Computed values

According to r2SCAN+rVV10, the band of the Si-S stretch of SH bonded to Si and Zn (one mode per cell) at the reacting site after the step S-H* + SiMe3(NMe2) → S-SiMe3* + HNMe2 on zinc-blende ZnS(110), with one H2S for each top Zn, a third of them split into SH and H (1.2 nm² cell) (remark: the product may have lower forms) has a ν̃_harm of 416 cm⁻¹ and a harmonic wavenumber with deuterium substituted for hydrogen of 394 cm⁻¹.
According to r2SCAN+rVV10, the band of the bend of OH bonded to Si (mixed with the Si-O stretch of OH bonded to Si; motion of the slab's own bonds; 3 modes per cell) at the reacting site before the step O-H* + Hf(OiPr)4 → O-Hf(OiPr)3* + iPrOH on α-cristobalite SiO2(101) with 4.9 single silanols per nm² (1.6 nm² cell) (remark: such values missed their lab check in r2SCAN+rVV10) has an intensity-weighted band center in the harmonic approximation of 982 cm⁻¹.
At the rev-vdW-DF2 level, the band of the bend of OH bonded to three Al (the lower in wavenumber of 2 such; one mode per cell) at the reacting site after the step O-SiMe3* + AlMe3 → O-AlMe2* + SiMe4 (earlier: SiMe3(NMe2) binds at O-H and loses NMe2 as HNMe2) on hydroxylated α-Al2O3(0001) (15.3 bridging OH/nm²) (computational cell 1.4 nm² in area) (remark: such values missed their lab check in r2SCAN+rVV10; the product may have lower forms; less sure, as it couples to atoms that were held) shows a ν̃_harm of 807 cm⁻¹.
At the r2SCAN+rVV10 level, the band of the skeletal bend at Al bonded to four O (the lower in wavenumber of 2 such; 4 modes per cell) at the reacting site after the step O-AlMe(OiPr)* + H2O → O-Al(OH)(OiPr)* + CH4 (earlier: AlMe2(OiPr) monomer binds at O-H and loses Me as CH4) on amorphous InGaZnO4 slab bearing 6.9 OH per square nanometer of surface (computational cell 1.2 nm² in area) (remark: such values missed their lab check in r2SCAN+rVV10; one small patch, and a learned potential made the glass; the product may have lower forms) shows an intensity-weighted band center in the harmonic approximation of 447 cm⁻¹ and a harmonic wavenumber with deuterium substituted for hydrogen of 415 cm⁻¹.
At the r2SCAN+rVV10 level, the band of the symmetric Ga-Cl stretch of Cl bonded to Ga (mixed with the Si-Ga stretch of Ga bonded to two Cl and Si; motion of the slab's own bonds; one mode per cell) at the reacting site after the step GaCl3(g) → GaCl2* + Cl* (at two bonded surface atoms (bare Si and bare Si)) on otherwise H-covered Si(110) (1.3 nm² cell) (remark: the product may have lower forms; less sure, as it couples to atoms that were held) shows a ν̃_harm of 430 cm⁻¹ and a harmonic wavenumber with deuterium substituted for hydrogen of 430 cm⁻¹.
According to RPBE at r2SCAN's lattice, the complex formed by F substituting for O and Al substituting for La in hexagonal lanthanum(III) oxide (charge +1, at a 6-fold site of O, Cs symmetry, local vibrational mode: the 2nd highest of 4) (remark: its lab check passed, but had no case like this) has an ω_harm (70-site cell, 1 k-point) of 655 cm⁻¹.
At the PBEsol level, the band of the C-H stretch of CH3 bonded to N (the lower in wavenumber of 2 such; one mode per cell) at the reacting site after the step SiMe3(NMe2) → SiMe3* + NMe2* on bare InAs(110) (1.6 nm² cell) (remark: the product may have lower forms) shows a ν̃_harm of 2820 cm⁻¹.
At the RPBE at r2SCAN's lattice level, Al on Zr's site next to C on O's site in HfZrO4 (Pc) (polar orthorhombic phase, Hf and Zr in alternate (001) planes, charge +3, at a 3-fold site of O, C1 symmetry, local vibrational mode: the 3rd highest of 3) (remark: its lab check passed, but had no case like this; may lie within the host's longitudinal optical band) shows a ν_harm of 789 cm⁻¹.